Compound, Symmetry, Method, Volume [Å³/atom]
Ba2Zn5Si3, P4mm, r2SCAN, 20.7
Cs2CaHgSb2, Ibam, r²SCAN+rVV10, 39.0
Ti3MoC3, Cmcm, r2SCAN, 11.2
Rb2NpZrO6, Fm-3m, r2SCAN, 14.9
Tl2PaBr6, P21/c, r²SCAN+rVV10, 34.7
Sc6MgNi5, Cmmm, r2SCAN, 16.5
C15H20O4S, P-1, r²SCAN+rVV10, 8.6
Te3Br, P-1, r²SCAN+rVV10, 36.9